Simulation summary

1. gas-phase DEA of SnF(hmds) releasing the bis(trimethylsilyl)amide anion and neutral SnF, hmds: bis(trimethylsilyl)amido: r2SCAN-D4//ωB97X-D3(BJ) (remark: not checked against measurements) thermodynamic threshold energy at 0 K 0.96 eV